First-principles data

With SevenNet-l3i5+D3(BJ) (machine-learned potential), we obtain for C$_{2}$H$_{8}$CdI$_{2}$N$_{4}$Te$_{2}$ [#14] (remark: without LO-TO splitting) a highest zone-center phonon of 3487 cm-1.
With DFT (LDA), we obtain for LaAu [#194] (remark: doubtful: it relaxed to a cell whose proportions differ from the given one's by over 8%) a formation energy of -0.64 eV/atom.
With DFT-r2SCAN, we obtain for ordered In$_{0.75}$Al$_{0.25}$P$_{0.75}$As$_{0.25}$ [#25] (lattice fixed to that of Ga$_{3}$AlP$_{3}$As) a shear modulus (Hill average) of 28.98 GPa, a Young's modulus (Hill average) of 81.45 GPa, a Poisson's ratio (Hill average) of 0.405, a longitudinal speed of sound in a polycrystal of 5.821 km/s and a transverse speed of sound in a polycrystal of 2.326 km/s.
Calculations on MoReS2Te2 [Imm2] with DFT-r2SCAN yield a density of states within about 0.4 eV of the Fermi level of 0.408 states/eV per atom.